{"formula": "I-covered Si(100) at 13.5 I atoms/nm², starting from the clean p(2×2) buckled-dimer surface", "case": "reaction 1/2 I2(g) → I(surface), 1.18 nm² cell", "xc": "(RPA+rSE)@PBEsol//r²SCAN+rVV10", "remark": "r2SCAN+rVV10 missed its lab check on metals; a rebuilt layer, which a real surface needn't reach", "integral reaction energy at this coverage, averaged from zero coverage [eV]": -1.04}
{"formula": "initially clean Ir(100) after adsorption of 6.8 I atoms per nm²", "case": "reaction I(g) → I(surface), 1.18 nm² cell", "xc": "r²SCAN+rVV10", "remark": "this method missed its lab check", "integral reaction energy at this coverage, averaged from zero coverage [eV]": -3.18}
{"formula": "(10-10) surface of GaN, capped with one NH2 per top-layer Ga and one H per top-layer N, in which 6.1 NH2 per nm² have been replaced by Cl", "case": "reaction NH2(surface) + HCl(g) → Cl(surface) + NH3(g), 0.99 nm² cell", "xc": "r²SCAN+rVV10", "remark": "not checked against measurements", "integral reaction energy at this coverage, averaged from zero coverage [eV]": -0.90, "mean differential reaction energy over the coverage step from 4.1 per nm² to this coverage [eV]": -0.61}
{"formula": "bare RuAl(110) following oxygen adsorption, 4.0 × 10¹⁴ cm⁻² O added", "case": "reaction O(g) → O(surface), 1.00 nm² cell", "xc": "RPBE//r²SCAN+rVV10", "remark": "r2SCAN+rVV10 missed its lab check; a rebuilt layer, which a real surface needn't reach; r2SCAN+rVV10's magnetism here may be an artefact", "integral reaction energy at this coverage, averaged from zero coverage [eV]": -6.06}
{"formula": "initially clean Ru(10-10) after adsorption of 2.2 S atoms per nm²", "case": "reaction H2S(g) → S(surface) + H2(g), 0.92 nm² cell", "xc": "RPBE//r²SCAN+rVV10", "remark": "r2SCAN+rVV10 missed its lab check; r2SCAN+rVV10's magnetism here may be an artefact", "integral reaction energy at this coverage, averaged from zero coverage [eV]": -2.24}
{"formula": "initially bare Rh(100), after adsorbing 7.0 F per nm²", "case": "reaction HF(g) → F(surface) + 1/2 H2(g), 1.15 nm² cell", "xc": "r²SCAN+rVV10", "remark": "this method missed its lab check; its electronic state is in doubt", "integral reaction energy at this coverage, averaged from zero coverage [eV]": -0.29}
{"formula": "initially bare monoclinic WO3(001), after replacing 0.9 O per nm² by 2 F each", "case": "reaction O(surface) + 2 HF(g) → 2 F(surface) + H2O(g), 1.08 nm² cell", "xc": "RPBE//r²SCAN+rVV10", "remark": "not checked against measurements", "integral reaction energy at this coverage, averaged from zero coverage [eV]": -0.39}
{"formula": "pristine 4H-SiC(11-20) slab after HF adsorption at 7.5 per nm²", "case": "reaction HF(g) → HF(surface, split or whole), 1.07 nm² cell", "xc": "RPBE//r²SCAN+rVV10", "remark": "r2SCAN+rVV10 missed its lab check on metals", "integral reaction energy at this coverage, averaged from zero coverage [eV]": -3.40, "mean differential reaction energy over the coverage step from 3.7 per nm² to this coverage [eV]": -3.36}
{"formula": "hydrogen-terminated diamond(100) (2×1), a single H on every dimer atom, after 3.0 HF per nm² have adsorbed", "case": "reaction HF(g) → HF(surface, split or whole), 1.01 nm² cell", "xc": "HSE06//r²SCAN+rVV10", "remark": "r2SCAN+rVV10 missed its lab check on metals; a rebuilt layer, which a real surface needn't reach", "integral reaction energy at this coverage, averaged from zero coverage [eV]": 0.23, "mean differential reaction energy over the coverage step from 2.0 per nm² to this coverage [eV]": -0.34}
{"formula": "hydroxylated, reconstructed SrO-terminated (001) surface of tetragonal SrTiO3, with OH bridging two Sr and lattice OH, after adsorbing 3.3 HCl per nm²", "case": "reaction HCl(g) → HCl(surface, split or whole), 1.21 nm² cell", "xc": "RPBE//r²SCAN+rVV10", "remark": "not checked against measurements; a rebuilt layer, which a real surface needn't reach", "integral reaction energy at this coverage, averaged from zero coverage [eV]": -1.34, "mean differential reaction energy over the coverage step from 1.7 per nm² to this coverage [eV]": -1.18}
{"formula": "initially bare α-quartz SiO2(0001), closed by siloxane bridges, after replacing 7.0 O per nm² by S", "case": "reaction O(surface) + 1/2 S2(g) → S(surface) + 1/2 O2(g), 1.44 nm² cell", "xc": "rev-vdW-DF2//r²SCAN+rVV10", "remark": "not checked against measurements", "integral reaction energy at this coverage, averaged from zero coverage [eV]": 2.81}
{"formula": "O-substituted NbN(100) (7.7 N per nm² replaced, starting from the bare surface)", "case": "reaction N(surface) + 1/2 O2(g) → O(surface) + 1/2 N2(g), 0.78 nm² cell", "xc": "RPBE//r²SCAN+rVV10", "remark": "not checked against measurements; a rebuilt layer, which a real surface needn't reach", "integral reaction energy at this coverage, averaged from zero coverage [eV]": -2.08}
{"formula": "Ge(110), with one H on each top Ge atom, after adsorbing 4.4 H per nm²", "case": "reaction H(g) → H(surface), 1.36 nm² cell", "xc": "HSE06//r²SCAN+rVV10", "remark": "r2SCAN+rVV10 missed its lab check on metals; a rebuilt layer, which a real surface needn't reach", "integral reaction energy at this coverage, averaged from zero coverage [eV]": -2.09}
{"formula": "rearranged form of bare β-Si3N4(0001), after adsorbing 5.3 Cl per nm²", "case": "reaction HCl(g) → Cl(surface) + 1/2 H2(g), 1.50 nm² cell", "xc": "RPBE//r²SCAN+rVV10", "remark": "not checked against measurements; a rebuilt layer, which a real surface needn't reach; its edge-sharing tetrahedra may be unusually reactive", "integral reaction energy at this coverage, averaged from zero coverage [eV]": -0.90}
{"formula": "initially clean Nb(110) after adsorption of 19.6 F atoms per nm²", "case": "reaction F(g) → F(surface), 0.92 nm² cell", "xc": "RPBE//r²SCAN+rVV10", "remark": "r2SCAN+rVV10 missed its lab check; a rebuilt layer, which a real surface needn't reach", "integral reaction energy at this coverage, averaged from zero coverage [eV]": -4.97}
{"formula": "bare ZrN(100) following hydrogen adsorption, 7.2 × 10¹⁴ cm⁻² H added", "case": "reaction H(g) → H(surface), 0.84 nm² cell", "xc": "rev-vdW-DF2//r²SCAN+rVV10", "remark": "not checked against measurements; a rebuilt layer, which a real surface needn't reach", "integral reaction energy at this coverage, averaged from zero coverage [eV]": -2.41}
{"formula": "rearranged form of bare C54-TiSi2(001), after adsorbing 5.1 Br per nm²", "case": "reaction Br(g) → Br(surface), 1.57 nm² cell", "xc": "r²SCAN+rVV10", "remark": "not checked against measurements; a rebuilt layer, which a real surface needn't reach", "integral reaction energy at this coverage, averaged from zero coverage [eV]": -3.66}
{"formula": "(101) face of fluorinated anatase TiO2 (terminal F: 5.2 per nm², bridging F: 5.2 per nm²) after 2.6 O per nm² were each replaced by 2 F atoms", "case": "reaction O(surface) + F2(g) → 2 F(surface) + 1/2 O2(g), 1.16 nm² cell", "xc": "RPBE//r²SCAN+rVV10", "remark": "not checked against measurements; a rebuilt layer, which a real surface needn't reach", "integral reaction energy at this coverage, averaged from zero coverage [eV]": -3.75}
{"formula": "initially bare rutile SnO2(110), after replacing 0.8 O per nm² by S", "case": "reaction O(surface) + H2S(g) → S(surface) + H2O(g), 1.29 nm² cell", "xc": "(RPA+rSE)@PBEsol//r²SCAN+rVV10", "remark": "not checked against measurements; sensitive to the slab's thickness", "integral reaction energy at this coverage, averaged from zero coverage [eV]": -0.42}
{"formula": "initially bare GaAs(110), after adsorbing 13.3 Cl per nm²", "case": "reaction 1/2 Cl2(g) → Cl(surface), 1.35 nm² cell", "xc": "r²SCAN+rVV10", "remark": "this method missed its lab check on metals; a rebuilt layer, which a real surface needn't reach", "integral reaction energy at this coverage, averaged from zero coverage [eV]": -1.66, "mean differential reaction energy over the coverage step from 11.8 per nm² to this coverage [eV]": -1.46}
{"formula": "clean (110) surface of rutile-phase GeO2 following HBr adsorption to a coverage of 8.4 molecules/nm²", "case": "reaction HBr(g) → HBr(surface, split or whole), 1.07 nm² cell", "xc": "rev-vdW-DF2//r²SCAN+rVV10", "remark": "not checked against measurements; a rebuilt layer, which a real surface needn't reach; sensitive to the slab's thickness", "integral reaction energy at this coverage, averaged from zero coverage [eV]": -0.86, "mean differential reaction energy over the coverage step from 5.6 per nm² to this coverage [eV]": -0.62}
{"formula": "aminated monoclinic HfO2(001), with 3.8 bridging NH2 and 3.8 bridging OH per nm², after adsorbing 5.7 HF per nm²", "case": "reaction HF(g) → HF(surface, split or whole), 1.05 nm² cell", "xc": "HSE06//r²SCAN+rVV10", "remark": "not checked against measurements; a rebuilt layer, which a real surface needn't reach; the starting surface has a lower form", "integral reaction energy at this coverage, averaged from zero coverage [eV]": -1.67, "mean differential reaction energy over the coverage step from 3.8 per nm² to this coverage [eV]": -0.97}
{"formula": "clean hexagonal La2O3(0001) surface after substitution of 0.8 O nm⁻² by 2 F each", "case": "reaction O(surface) + F2(g) → 2 F(surface) + 1/2 O2(g), 1.20 nm² cell", "xc": "HSE06//r²SCAN+rVV10", "remark": "not checked against measurements", "integral reaction energy at this coverage, averaged from zero coverage [eV]": -5.51}
{"formula": "NiSi(010) (Pnma, b < a and b < c) with 7.1 S atoms per nm² adsorbed on the clean surface", "case": "reaction H2S(g) → S(surface) + H2(g), 1.13 nm² cell", "xc": "rev-vdW-DF2//r²SCAN+rVV10", "remark": "not checked against measurements; a rebuilt layer, which a real surface needn't reach; the starting surface has a lower form", "integral reaction energy at this coverage, averaged from zero coverage [eV]": -1.59}
{"formula": "initially clean Mo(100) after adsorption of 2.5 Br atoms per nm²", "case": "reaction HBr(g) → Br(surface) + 1/2 H2(g), 0.79 nm² cell", "xc": "RPBE//r²SCAN+rVV10", "remark": "r2SCAN+rVV10 missed its lab check; r2SCAN+rVV10's magnetism here may be an artefact", "integral reaction energy at this coverage, averaged from zero coverage [eV]": -2.08}